First-principles data

Formula; Symmetry; System; Functional; Volume per atom [A^3/atom]
B2PSb; R3m; +1% uniaxial strain along [11-20]; r2SCAN; 14.9
monoclinic S2Se4Sn2Zr; C2/m, #12; -; PET-OMAD-S+D3(BJ) (machine-learned potential); 22.8
Mg3HgSSe3; Amm2; -; MACE-MPA-0 (machine-learned potential); 27.1
trigonal ordered TiSSe0.5Te0.5; P3m1, #156; -; r2SCAN+rVV10+SOC; 21.8
CoNiTe4; P21/c; -; PET-OMat-S (machine-learned potential); 21.4
rhombohedral Be2SSe4Zn3; R3m, #160; -; HSE06; 20.1
tetragonal LaP2Rh2; I4/mmm, #139; -; PBEsol; 17.0
V2In; I4/mmm; -; PET-MAD-S 1.6 (machine-learned potential); 15.8
orthorhombic GaSiTi; Cmcm, #63; +2.4% (001) biaxial strain; HISS; 15.1
La2Au4ZnCd3; C222; -; PBEsol; 22.1
cubic MnO4Zn3; P-43m, #215; -; LDA; 11.6
Sc2SSe2; C2/m; -; LDA; 21.4